Computed values

## hydroxylated α-cristobalite SiO$_2$(101) (single silanols, 4.9 OH/nm²), C atom (in C6H15HfN2; bonded to 3 H and C; 2.5 Å above the adsorbate-free surface's top heavy atom) of the adsorbed product of the step O-Hf(NEtMe)3* → O-Hf(NEtMe)(NMeCHMe)* + HNEtMe (earlier: Hf(NEtMe)4 binds at O-H and loses NEtMe as HNEtMe), θ = 0.61 nm⁻²
PBEsol ΔSCF on r²SCAN+rVV10 geometries results
remark: not checked against measurements; the product may have lower forms
core-level C 1s binding-energy shift (relative to C bonded to 3 H and C in gaseous Hf(NEtMe)4): -0.77 eV